Computed values

With HSE, we obtain for BeCd4Se3Te2 [Imm2] a calculated E_g (direct) of 1.397 eV.